DFT-HSE06 run on single H2O inserted as an intact molecule or an OH pair into a low-density (5.53 g/cm³) a-InGaZnO4 model, at a site beside a void where it rests at charge 0 as two hydroxyls, with O bonded to Ga at 1.94 Å, In at 2.27 Å, and O bonded to Zn at 1.94 Å, In at 2.09 Å, Fermi level at the conduction band minimum, against water vapour (remark: a learned potential made the glass; not checked against measurements, and a related check on crystals missed; without dispersion; one site in one model) finished: formation energy (charge 0) = -1.40 eV
DFT-HSE06 run on interstitial O in amorphous In-Ga-O with an In/Ga atomic ratio of 3/1, at a site where it rests at charge 0 as a peroxide ion, with O bonded to In at 2.13 Å, In at 2.32 Å, In at 2.38 Å, and O bonded to In at 2.14 Å, In at 2.15 Å, Fermi level at the conduction band minimum, against ½O2 (remark: a learned potential made the glass; not checked against measurements, and a related check on crystals missed; one site in one model) finished: formation energy (charge 0) = 1.23 eV
rev-vdW-DF2 run on Ru(CH3)F4 adsorbed on Al-terminated RuAl(100) (remark: this method missed its lab check) finished: formation energy (against Ru(s), CH4(g), HF(g) and H2(g)) = -3.92 eV
HISS run on an O vacancy near the interface of amorphous HfO2 on amorphous In3GaZn2O8, 2.0 Å into the amorphous HfO2 from interface 1, at a site bonded to 2 Hf + 1 Zn, Fermi level at the VBM of amorphous In3GaZn2O8, against O2 molecules (remark: one site in one model; a lower structure may be missing; not checked against measurements) finished: formation energy (charge +2) = -1.15 eV
rev-vdW-DF2 run on adsorbed CC(O)CC(CF3)O on Al-terminated θ-CuAl2(001) (remark: this method missed its lab check; the surface itself rearranges) finished: formation energy (against CH4(g), H2O(g), HF(g) and H2(g)) = 7.30 eV
DFT-HSE06 run on N_O defect in a-Ga-Zn-O (Ga/Zn = 1/1), at an O site originally bonded to Ga at 1.83 Å, Ga at 1.84 Å, Zn at 1.98 Å, Fermi level at the conduction band minimum, against ½N2 and ½O2 (remark: a learned potential made the glass; not checked against measurements, and a related check on crystals missed; a single hole may be bound too weakly; one site in one model) finished: formation energy (charge 0) = 4.53 eV
optB88-vdW//rev-vdW-DF2 run on SiH2 adsorbate on Ru/Si-terminated RuSi(110) in the CsCl structure (remark: the same calculation in rev-vdW-DF2 missed its lab check) finished: formation energy (against SiH4(g) and H2(g)) = -0.71 eV
RPBE//rev-vdW-DF2 run on SiN(C(CH3)(NCH3))(CH3) adsorbed on a silicon-terminated NiSi2(111) slab (remark: the same calculation in rev-vdW-DF2 missed its lab check) finished: formation energy (against CH4(g), NH3(g), SiH4(g) and H2(g)) = 5.21 eV
rev-vdW-DF2 run on ScCpCl adsorbed on Al/Sc-terminated Al3Sc(111) (remark: this method missed its lab check) finished: formation energy (against Sc(s), CH4(g), HCl(g) and H2(g)) = 1.11 eV
RPBE//rev-vdW-DF2 run on Mo(HN(CH3)2)(NH) adsorbed on Mo/N-terminated β-Mo2N(001) (remark: the same calculation in rev-vdW-DF2 missed its lab check) finished: formation energy (against Mo(s), CH4(g), NH3(g) and H2(g)) = 2.80 eV
r2SCAN+rVV10//rev-vdW-DF2 run on CH2C(CH)CH2 adsorbate on the Al/Rh-terminated RhAl(110) facet (remark: the same calculation in rev-vdW-DF2 missed its lab check) finished: formation energy (against CH4(g) and H2(g)) = 4.82 eV
DFT-HSE06 run on interstitial hydrogen near the 4H-SiC(0001)/Al2O3 interface, 1.2 Å into the amorphous Al2O3 from interface 1, the Si face, (0001), of 4H-SiC against Al2O3, bonded to 1 O at charge +1, bonded to 2 Al at charge -1, Fermi level at the VBM of 4H-SiC, against H2 molecules (remark: one site in one model; includes a wider rearrangement of the stack; its depth differs with its charge; not checked against measurements) finished: formation energy (charge -1) = 2.92 eV
DFT-HSE06 run on O vacancy near the amorphous Al2O3/amorphous In3GaZn2O8 interface, 3.3 Å into the amorphous Al2O3 from interface 1, at a site bonded to 4 Al, Fermi level at the VBM of amorphous In3GaZn2O8, against O2 molecules (remark: one site in one model; not converged with the cell's size; a lower structure may be missing; not checked against measurements) finished: formation energy (charge +2) = -0.81 eV
RPBE//rev-vdW-DF2 run on RhCl2 on the (111) surface of rhodium precovered with 9.9 oxygen atoms per nm², 1.01 nm² cell (remark: the same calculation in rev-vdW-DF2 missed its lab check on clean surfaces; the layer rearranges into a higher form than its reference, and a lower one may exist; the search may have missed a lower arrangement of the layer) finished: formation energy (against Rh(s), HCl(g) and H2(g)) = 1.63 eV, change in adsorption energy from the clean surface (positive if weaker) = 2.02 eV
rev-vdW-DF2 run on CH3CH2CH2CH2 surface species on ScSi(010) with Sc and Si in the topmost layer (axis lengths c < a < b) (remark: this method missed its lab check) finished: formation energy (against CH4(g) and H2(g)) = 1.76 eV
r2SCAN+rVV10//rev-vdW-DF2 run on CH3NHCH2 adsorbate on the Al/Co-terminated CoAl(110) facet (remark: the same calculation in rev-vdW-DF2 missed its lab check; the slab's lower magnetic state isn't used) finished: formation energy (against CH4(g), NH3(g) and H2(g)) = 1.25 eV
RPBE//rev-vdW-DF2 run on H adatom on Si-precovered tetragonal MoSi2(112) (Si termination plus 12.1 Si adatoms/nm²), 1.24 nm² cell (remark: the same calculation in rev-vdW-DF2 missed its lab check on clean surfaces; the surface itself rearranges; the layer rearranges into a lower form than its reference) finished: formation energy (against H2(g)) = -0.49 eV, change in adsorption energy from the clean surface (positive if weaker) = -0.02 eV
optB88-vdW//rev-vdW-DF2 run on cyclo-CCCH2CHCHCHCHCH2_ads at the Al/Ir-terminated IrAl(110) surface (remark: the same calculation in rev-vdW-DF2 missed its lab check) finished: formation energy (against CH4(g) and H2(g)) = 7.58 eV
r2SCAN+rVV10//rev-vdW-DF2 run on CH3CC adsorbed on the Mo(321) surface (remark: the same calculation in rev-vdW-DF2 missed its lab check) finished: formation energy (against CH4(g) and H2(g)) = 1.74 eV
HISS run on STHs (O-O peroxide defect, q = +2) in a-In-Zn-O (In/Zn = 1/1), on atoms within a few Å of an O site at the top of the valence band, originally bonded to Zn at 1.90 Å, Zn at 1.92 Å, In at 2.13 Å, Fermi level at the conduction band minimum, against the perfect film (remark: a learned potential made the glass; not checked against measurements, and a related check on crystals missed; one site in one model; includes a lasting rearrangement of the glass) finished: formation energy (charge +2) = 3.44 eV
DFT-r2SCAN run on C on Si's site near the interface of nitrided SiO2 on 4H-SiC(11-20), 2.3 Å into the 4H-SiC from interface 2, at a site bonded to 3 C + 1 N, Fermi level at the VBM of 4H-SiC, against graphite and Si (remark: one site in one model; not checked against measurements) finished: formation energy (charge +1) = 5.18 eV, formation energy (charge 0) = 4.65 eV, formation energy (charge -1) = 7.33 eV, formation energy (charge -2) = 10.31 eV
rev-vdW-DF2 run on IrF2 on the (211) surface of iridium precovered with 3.7 nitrogen atoms per nm², 1.09 nm² cell (remark: this method missed its lab check on clean surfaces; an adsorbed state may be short-lived) finished: formation energy (against Ir(s), HF(g) and H2(g)) = 0.48 eV, change in adsorption energy from the clean surface (positive if weaker) = 0.28 eV
r2SCAN+rVV10//rev-vdW-DF2 run on AlHCp adsorbed on Al-terminated Al3Ta(110) (remark: the same calculation in rev-vdW-DF2 missed its lab check) finished: formation energy (against Al(s), CH4(g) and H2(g)) = 5.45 eV
RPBE//rev-vdW-DF2 run on ZrCpCl adsorbed on Si-terminated ZrSi2(021) (axes c < a < b) (remark: the same calculation in rev-vdW-DF2 missed its lab check) finished: formation energy (against Zr(s), CH4(g), HCl(g) and H2(g)) = 2.97 eV
HISS run on oxygen interstitial near the heterointerface of an amorphous SiO2 film on amorphous InGaZnO4, 3.2 Å into the amorphous InGaZnO4 from interface 2, bonded to 2 In + 1 O at charge +1, bonded to 3 In + 1 Zn at charge -2, Fermi level at the VBM of amorphous InGaZnO4, against O2 molecules (remark: one site in one model; not checked against measurements) finished: formation energy (charge -1) = 4.25 eV, formation energy (charge -2) = 6.27 eV
r2SCAN+rVV10//rev-vdW-DF2 run on SiF2CH3 adsorption on Si-terminated MnP-type RhSi(011), axes ordered b < a < c (remark: the same calculation in rev-vdW-DF2 missed its lab check) finished: formation energy (against CH4(g), SiH4(g), HF(g) and H2(g)) = -3.58 eV
RPBE//rev-vdW-DF2 run on C2H5 adsorbed on Ru(10-11) (remark: the same calculation in rev-vdW-DF2 missed its lab check) finished: formation energy (against CH4(g) and H2(g)) = 1.43 eV
rev-vdW-DF2 run on NH2 on the Si-terminated (021) facet of TiSi2 in the C49 structure (axis convention a < c < b) (remark: this method missed its lab check) finished: formation energy (against NH3(g) and H2(g)) = -1.39 eV
DD-PBE0 run on one added water molecule (whole or as two hydroxyls) in amorphous In-Ga oxide (In:Ga = 2:1), at a site beside a void where it rests at charge 0 as two hydroxyls, with O bonded to Ga at 1.86 Å, In at 2.16 Å, and O bonded to Ga at 1.87 Å, In at 2.17 Å, Fermi level at the conduction band minimum, against water vapour (remark: a learned potential made the glass; not checked against measurements, and a related check on crystals missed; without dispersion; one site in one model) finished: formation energy (charge 0) = -0.68 eV
RPBE//rev-vdW-DF2 run on CH2 adsorbed on Pt(111) (remark: the same calculation in rev-vdW-DF2 missed its lab check) finished: formation energy (against CH4(g) and H2(g)) = 1.20 eV
RPBE//rev-vdW-DF2 run on surface-bound CH3O on (210)-oriented HfSi (silicon termination, axial lengths b < c < a) (remark: the same calculation in rev-vdW-DF2 missed its lab check) finished: formation energy (against CH4(g), H2O(g) and H2(g)) = 0.15 eV
rev-vdW-DF2 run on CH3CH adsorbate on the Si/Ti-terminated Ti5Si3(0001) facet (remark: this method missed its lab check; the program warned about an electronic state) finished: formation energy (against CH4(g) and H2(g)) = 0.39 eV